Simulation summary

Calculations on $\mathrm{W_{Si}}$ in ZrSiO$_{4}$ in I4$_{1}$/amd, No. 141 (dopant-favourable growth limit, (Δμ_W, Δμ_Si) = (-0.04, -3.04) eV with respect to the elements) with r2SCAN with HSE06 band edges (remark: an unsure finite-size correction; not checked against measurements) yield an E$_{f}$(q = -4, E$_{F}$ = E$_{VBM}$) of 25.95 eV.

With r2SCAN with HSE06 band edges, we obtain for $\mathrm{Ar_{i}}$ in rhombohedral AlLaO$_{3}$ (at the chemical-potential limit giving the lowest formation energy, Δμ(Ar) = 0 eV (elemental reference)) (remark: a lower state may be missing; not checked against measurements) an E$_{f}$(q = +2, E$_{F}$ = E$_{VBM}$) of 6.00 eV, an E$_{f}$(q = +1, E$_{F}$ = E$_{VBM}$) of 8.73 eV, an E$_{f}$(q = 0, E$_{F}$ = E$_{VBM}$) of 10.67 eV and a ΔH$_{f}$ (E$_{F}$ = E$_{VBM}$ + E$_{g}$/2) of 10.67 eV.

With HSE06, we obtain for $\mathrm{Si_{Se}}$ in ordered GeSe$_{0.25}$S$_{0.75}$ in P$\bar{1}$, No. 2 (ordered alloy, chemical potentials referenced to the elemental phases) (remark: not converged with the cell's size; not checked against measurements) an E$_{f}$(q = -1, E$_{F}$ = E$_{VBM}$) of 3.28 eV.

With r2SCAN with HSE06 band edges, we obtain for $\mathrm{Fe_{i}}$ in ferroelectric TaLiO$_{3}$ (at the chemical-potential limit giving the lowest formation energy, Δμ(Fe) = 0 eV (elemental reference)) (remark: a lower state may be missing; not checked against measurements) an E$_{f}$(q = +4, E$_{F}$ = E$_{VBM}$) of -10.11 eV, an E$_{f}$(q = 0, E$_{F}$ = E$_{VBM}$) of 3.64 eV, an E$_{f}$(q = -1, E$_{F}$ = E$_{VBM}$) of 8.94 eV and an E$_{f}$(q = -2, E$_{F}$ = E$_{VBM}$) of 14.04 eV.

With r2SCAN with HSE06 band edges, we obtain for $\mathrm{Bi_{Se}}$ in ordered ZnSe$_{0.25}$S$_{0.75}$ in P$\bar{4}$3m, No. 215 (ordered alloy, under the most favorable growth conditions for the defect, Δμ_Bi = 0 eV and Δμ_Se = -1.7 eV relative to the elemental phases) (remark: not checked against measurements) an E$_{f}$(q = +2, E$_{F}$ = E$_{VBM}$) of 0.62 eV, an E$_{f}$(q = +1, E$_{F}$ = E$_{VBM}$) of 1.05 eV, an E$_{f}$(q = 0, E$_{F}$ = E$_{VBM}$) of 2.10 eV, an E$_{f}$(q = -1, E$_{F}$ = E$_{VBM}$) of 3.68 eV and a ΔH$_{f}$ (E$_{F}$ = E$_{VBM}$ + E$_{g}$/2) of 2.10 eV.

Calculations on $\mathrm{Mg_{Ga}}$ in ordered Ga$_{0.5}$Al$_{0.5}$Sb in P$\bar{4}$m2, No. 115 (ordered alloy, under the most favorable growth conditions for the defect, Δμ_Mg = -0.82 eV and Δμ_Ga = -0.41 eV relative to the elemental phases) with r2SCAN+rVV10 with HSE06 band edges (remark: not checked against measurements) yield an E$_{f}$(q = -1, E$_{F}$ = E$_{VBM}$) of 0.94 eV and a ΔH$_{f}$ (E$_{F}$ = E$_{VBM}$ + E$_{g}$/2) of 0.39 eV.

With r2SCAN+rVV10 with HSE06 band edges, we obtain for $\mathrm{H_{i}}$ in antimonselite (Sb$_{2}$Se$_{3}$) (at the chemical-potential limit giving the lowest formation energy, Δμ(H) = -0.71 eV (elemental reference)) (remark: a lower state may be missing; not checked against measurements) an E$_{f}$(q = +1, E$_{F}$ = E$_{VBM}$) of 0.34 eV, an E$_{f}$(q = -1, E$_{F}$ = E$_{VBM}$) of 2.25 eV and a ΔH$_{f}$ (E$_{F}$ = E$_{VBM}$ + E$_{g}$/2) of 1.05 eV.

With r2SCAN with HSE06 band edges, we obtain for $\mathrm{Rh_{Sc}}$ in C-type Sc$_{2}$O$_{3}$ (site 8a, first shell 6 × O at 2.12 Å on average, in the dopant's best-case growth limit, with Rh at 0 eV and Sc at -7.41 eV versus their elemental reference phases) (remark: not checked against measurements) an E$_{f}$(q = +3, E$_{F}$ = E$_{VBM}$) of -3.16 eV, an E$_{f}$(q = +2, E$_{F}$ = E$_{VBM}$) of -2.67 eV, an E$_{f}$(q = +1, E$_{F}$ = E$_{VBM}$) of -1.58 eV, an E$_{f}$(q = 0, E$_{F}$ = E$_{VBM}$) of 0.22 eV, an E$_{f}$(q = -1, E$_{F}$ = E$_{VBM}$) of 4.33 eV and an E$_{f}$(q = -2, E$_{F}$ = E$_{VBM}$) of 8.68 eV.

Calculations on $\mathrm{Ni_{Ga}}$ in ordered Ga$_{0.25}$Al$_{0.75}$P in P$\bar{4}$3m, No. 215 (ordered alloy, under the most favorable growth conditions for the defect, Δμ_Ni = -0.66 eV and Δμ_Ga = -0.74 eV relative to the elemental phases) with r2SCAN with HSE06 band edges (remark: an unsure finite-size correction; not checked against measurements) yield an E$_{f}$(q = -3, E$_{F}$ = E$_{VBM}$) of 7.87 eV.

With r2SCAN+rVV10 with HSE06 band edges, we obtain for $\mathrm{Ni_{As}}$ in α-As$_{2}$Se$_{3}$ (occupying the 4e lattice site, which has 3 selenium nearest neighbours at 2.42 Å on average, grown to best favour this defect, with nickel and arsenic chemical potentials of -0.76 eV and -0.11 eV measured from their elemental values) (remark: not checked against measurements) an E$_{f}$(q = +3, E$_{F}$ = E$_{VBM}$) of 1.63 eV, an E$_{f}$(q = +1, E$_{F}$ = E$_{VBM}$) of 1.31 eV, an E$_{f}$(q = 0, E$_{F}$ = E$_{VBM}$) of 1.53 eV, an E$_{f}$(q = -1, E$_{F}$ = E$_{VBM}$) of 2.27 eV, an E$_{f}$(q = -2, E$_{F}$ = E$_{VBM}$) of 4.26 eV and an E$_{f}$(q = -3, E$_{F}$ = E$_{VBM}$) of 6.06 eV.

With r2SCAN+rVV10 with HSE06 band edges, we obtain for $\mathrm{N_{Se}}$ in ordered GeSe$_{0.75}$S$_{0.25}$ in P$\bar{1}$, No. 2 (ordered alloy phase, Wyckoff 2i, CN = 3 (Ge), d$_{avg}$ = 2.56 Å, growth giving the lowest defect E$_{f}$, element-referenced chemical potentials N: -1.03 eV, Se: -0.48 eV) (remark: the defect may not keep this charge in a larger cell; not checked against measurements) an E$_{f}$(q = +1, E$_{F}$ = E$_{VBM}$) of 2.60 eV.

Calculations on $\mathrm{Ag_{Mo}}$ in 3R-MoS$_{2}$ (dopant-favourable growth limit, (Δμ_Ag, Δμ_Mo) = (-0.12, -2.82) eV with respect to the elements) with r2SCAN+rVV10 with HSE06 band edges (remark: a lower state may be missing; not checked against measurements) yield an E$_{f}$(q = -2, E$_{F}$ = E$_{VBM}$) of 6.02 eV.

With r2SCAN with HSE06 band edges, we obtain for $\mathrm{Ce_{Hf}}$ in ordered Hf$_{0.5}$Zr$_{0.5}$O$_{2}$ in P2$_{1}$, No. 4 (ordered alloy, under the most favorable growth conditions for the defect, Δμ_Ce = -8.97 eV and Δμ_Hf = -9.21 eV relative to the elemental phases) (remark: not checked against measurements) an E$_{f}$(q = 0, E$_{F}$ = E$_{VBM}$) of 0.65 eV, an E$_{f}$(q = -1, E$_{F}$ = E$_{VBM}$) of 4.35 eV, an E$_{f}$(q = -3, E$_{F}$ = E$_{VBM}$) of 15.06 eV and a ΔH$_{f}$ (E$_{F}$ = E$_{VBM}$ + E$_{g}$/2) of 0.65 eV.

Calculations on $\mathrm{Cu_{i}}$ in rhombohedral Bi$_{2}$Se$_{3}$ in R$\bar{3}$m, No. 166 (at the chemical-potential limit giving the lowest formation energy, Δμ(Cu) = 0 eV (elemental reference)) with r2SCAN+rVV10 with HSE06 band edges (remark: a lower state may be missing; not checked against measurements) yield an E$_{f}$(q = +3, E$_{F}$ = E$_{VBM}$) of 0.42 eV, an E$_{f}$(q = +1, E$_{F}$ = E$_{VBM}$) of -0.22 eV and a ΔH$_{f}$ (E$_{F}$ = E$_{VBM}$ + E$_{g}$/2) of 0.18 eV.

Calculations on interstitial Na in alpha-NbO2 in I41/a (in the growth that favours it most, with chemical potentials relative to the elements of -1.94 eV for Na) with r2SCAN with HSE06 band edges (remark: a lower state may be missing; not checked against measurements) yield an E$_{f}$(q = +1, E$_{F}$ = E$_{VBM}$) of 2.25 eV and a ΔH$_{f}$ (E$_{F}$ = E$_{VBM}$ + E$_{g}$/2) of 3.00 eV.